r²SCAN run on a-In–Ga–Zn–O with cation ratio In:Ga:Zn = 2:3:1, In atom (bonded to 5 O; 2.83 Å from the defect) at an O vacancy holding two H (charge +2; as one H on metal and a hydroxyl; the missing O was bonded to 2 In, 1 Ga and 1 Zn; nearest metals Ga at 1.8 Å, In at 2.2 Å, Zn at 2.5 Å, In at 2.5 Å and In at 3.6 Å) (remark: such values missed their lab check, which had only other elements; a learned potential made the glass) finished: quadrupole coupling C_Q of ¹¹⁵In = 288 MHz, field-gradient asymmetry η = 0.54